[DFT (LDA)] ZnPbS2 in R-3m, no. 166: frequency of the lowest Γ-point optical mode (negative values denote imaginary frequencies) = 84.92 cm-1
[PET-OMAD-S (machine-learned potential)] 4H hexagonal metallic silver: structural energy difference ΔE relative to the bcc phase = -30.72 meV/atom
[DFT (LDA)] BiSbCl6, sheet: electron affinity χ = 4.64 eV
[DFT-PBEsol] Mo2W5Ta in Pm, no. 6, -1% biaxial strain in the (010) plane: atomic volume = 15.6 A^3/atom
[PET-OMAD-S (machine-learned potential)] GaIn3P2As2 in Cm, no. 8, +3% biaxial strain in the (001) plane: atomic volume = 26.2 A^3/atom
[PET-OMat-S (machine-learned potential)] Au2PbS3 in Cc, -0.5% uniaxial strain along [010] (remark: doubtful): E_strain = 0.018 meV/atom, σ (uniaxial, tension positive) = -0.025 GPa
[DFT (LDA)] Hg2ZnTe3 in C2, +1% uniaxial strain along [100], other dimensions held (remark: doubtful): hole effective mass (harmonic mean over directions) = 0.496 m₀
[HSEsol] BaZrTe3 in P63/mmc: calculated energy band gap = 0.00 eV
[DFT-PBEsol] HgNa3 in Fm-3m, no. 225, at 1.5 GPa (remark: without LO-TO splitting): top zone-centre optical mode = 169 cm-1
[PET-OMat-S (machine-learned potential)] GaB4As5 in R3m (remark: doubtful: it includes the strain energy of another functional's geometry): formation enthalpy = 0.06 eV per atom
[PBE+U] LuCr3B4O12 in R32: lattice parameter a = 9.542 Å, unit-cell parameter c = 7.584 Å
[DFT-PBE] marcasite-type ruthenium diarsenide, at 4 GPa: frequency of the lowest Γ-point optical mode (negative values denote imaginary frequencies) = 127.1 cm-1
[DFT-PBEsol] Al2In4P3As3 in Pmm2, no. 25, -1% biaxial strain in the (001) plane: E_strain = 1.474 meV/atom, mean in-plane stress σ_∥ (positive = tensile) = -0.944 GPa
[DFT-r2SCAN] high quartz (silicon(IV) oxide): E − E(P6522) = -10.14 meV/atom
[PET-OMAD-S (machine-learned potential)] alpha-trimagnesium dibismuthide: atomic volume = 27.6 A^3/atom
[SevenNet-0 (machine-learned potential)] RuNi6Al in P4/mmm, +1.6% uniaxial strain along [110]: atomic volume = 11.4 A^3/atom